- Al2InGa3Sb6 in Cm, neutral In_Sb defect (site 3 of 4), 36 atoms per supercell: PBEsol calculated occupied-unoccupied gap 0.000 eV
- ZrSiC2 in P63mc: PBE frequency of the lowest Γ-point optical mode (negative values denote imaginary frequencies) 47.55 cm^-1
- Sb2SeTe2 in R3m, two-dimensional structure, 1 monolayer: r²SCAN+D3(BJ) energy of cleavage 0.37 J/m2
- Li4Zn4As3P in P-43m: PBE electron effective mass m* 0.06 mₑ
- Li2AuNiO4 in I-4m2: PBE V/N 9.9 Å³ per atom
- NbRu2Al in Fm-3m: optB88-vdW density of states N(E) averaged over approximately E_F ± 0.4 eV 0.118 states/eV per atom
- CaGe2 in P-3m1, Ti substituting for Ca, 1 in 9: PBEsol (remark: doubtful: it includes the strain energy of another functional's geometry) substitution energy E_sub 1.60 eV
- MgZnF4 in Cmmm, (100)-oriented surface, 9.7 Å thick film: LDA EA 4.72 eV